Calculated properties

With r²SCAN with spin–orbit coupling, we obtain for cubic cuprous oxide (Pn-3m, No. 224) a valence split off energy of 0.13 eV, a valence spin splitting of 0.00 meV, a valence spin splitting coefficient α of 0.00 eV Å, a conduction spin splitting of 0.00 meV and a conduction spin splitting coefficient α of 0.00 eV Å.

With r²SCAN+U, we obtain for monoclinic In3MoO7 (P21, No. 4) a bulk modulus of 160 GPa.

Calculations on cubic barium metaplumbate with r2SCAN yield a mean interband ε2 from 800 to 2500 nm of 2.0.

Calculations on monoclinic EuGd2BeO5 (P21/c, No. 14) with r2SCAN yield an electron mass (along b) of 4.1 m_e, an electron mass (along a) of 4.6 m_e and an electron mass (along c) of 12 m_e.